At the r2SCAN+rVV10 level, a Se vacancy with added F near the interface of amorphous HfO2 on monolayer WSe2 (1.6 Å from interface 1, on the WSe2 monolayer side) (remark: one site in one model; includes a wider rearrangement of the stack; its depth differs with its charge; not checked against measurements) shows a binding energy (positive if bound) relative to interstitial F 1.8 Å into the amorphous HfO2 (Fermi level at mid-gap of monolayer WSe2) of 0.71 eV and a binding energy (positive if bound) relative to interstitial F 1.8 Å into the amorphous HfO2 (Fermi level at the CBM of monolayer WSe2) of 0.28 eV.